Simulation summary

Formula & Theory & Computed E$_{gap}$ [eV] \\
\hline
phenacite-type Ge$_{3}$N$_{4}$ & r²SCAN & 2.4 \\